Calculated properties

Ac2Pt3Si (P6/mmm, hexagonal) by DFT-r2SCAN => discrepancy between the Pt d states below EF and those of Cu 0.28 eV